Calculated properties

monoclinic ZrO2 (space group #14), complex formed by a Ga-for-Zr substitution and a N-for-O substitution (GaZr–NO), charge +1, spin 1/2, on the O site with 3 Zr at a mean 2.09 Å, about C1 symmetry, nucleus: Zr with 7 O at 2.02 to 2.37 Å, 3.29 Å from the atom with the most spin by DD-PBE0 on HSE06 geometries (remark: this charge is never the stable one) => ⁹¹Zr nuclear quadrupole coupling constant (NQCC) 38.5 MHz, Voronoi spin population of the atom 0.009 electrons